formula & space group & system & functional & remark & result & lab value \\
\hline
ScGaO3 (scandium gallium oxide) & P-3c1 & - & PBE0 & - & net spin moment 0.00 Bohr magnetons per atom & - \\
AcHg2O (actinium mercury oxide) & P4/nmm & (102) surface & DFT-r2SCAN & - & surface formation energy 0.56 J m⁻² & - \\
(102)-oriented tetragonal CsN3 surface & - & - & DFT-r2SCAN & - & surface formation energy 0.16 J m⁻² & - \\
La2(CN2)NCl & Cmmm & - & G0W0 with spin-orbit coupling & - & calculated bandgap 2.99 eV & - \\
Ir-Ag compound Ir2Ag & P-3m1 & - & DFT-r2SCAN & - & cell volume per atom 15.1 Å3/atom & - \\
L12 Pt3Ag & - & - & DFT-r2SCAN & - & bulk modulus B0 222 GPa & - \\
PbZr3O4F6 & Fm-3m & - & DFT-r2SCAN & - & E_f -3.65 eV per atom & - \\
PbS & Pnma & - & r2SCAN+rVV10 & - & density 7.58 g cm⁻³; energy relative to competing phases 14 meV per atom; cohesive energy (E_coh) 3.75 eV per atom & PbS (Fm-3m): cohesive energy = 574.2 kJ/mol (298 K); PbS (galena, Fm-3m): density = 7.6 g/cm³ \\
K2Dy4Cu4S9 & C2/m & - & the Bethe-Salpeter equation for an X-ray absorption spectrum (on r2SCAN's bands) & - & σ_abs at the first S K-edge XAS peak (BSE) 0.16 Mb & - \\
ZnInGaTe4 (zinc indium gallium telluride) & I-4 & - & r2SCAN, harmonic & - & ω_max (r2SCAN) 218 cm^-1; min. cell-doubling phonon freq. (r2SCAN, imaginary as negative) 32 cm^-1; first phonon band gap edge ratio from r2SCAN (upper/lower, 1 when there is no gap) 1.12; r2SCAN rms vibrational amplitude of In per Cartesian direction at 0 K 0.0428 angstrom; r2SCAN In-projected mean phonon frequency ⟨ω⟩ 117 cm^-1; indium mean force constant ⟨F⟩ calculated with r2SCAN 115 N/m & - \\
Ca3N2 (calcium nitride) & Ia-3 & - & HSE06, without spin-orbit coupling & - & calculated photodiode band gap 2.05 eV & - \\
Sc4PtGe3 (scandium platinum germanide) & Pmm2 & - & r2SCAN, for the best-conducting or the mean polarisation & above a zero of ε1 at 0.64 eV that is too damped to count & first plasmon energy Ep (best-conducting or mean polarisation) 15.43 eV & - \\
Ag3FeV2O8 (silver iron vanadium oxide) & C2/c & - & DFT-r2SCAN & - & κ-weighted median phonon MFP (r2SCAN, BTE, 300 K) 1.5 nm; 4-phonon to total scattering rate ratio for heat-carrying modes (phonon BTE, r2SCAN, 300 K) 12.7 % & - \\
K2Te3O7 & P-1 & - & DFT-HSE06 & - & calculated bandgap 4.16 eV & - \\
Rb-Ag-Al compound RbAg3Al2 & P6/mmm & - & DFT-r2SCAN & - & net spin moment 0.00 Bohr magnetons per atom & - \\
Cu2CdSnSe3S & Cm & - & Boltzmann equation in r2SCAN+rVV10 & - & fraction of the phonon thermal conductivity carried by interband tunneling at 300 K (r2SCAN BTE) 2.10 %; mode-averaged phonon linewidth normalized by frequency at 300 K in r2SCAN with van der Waals corrections 4.1 % & - \\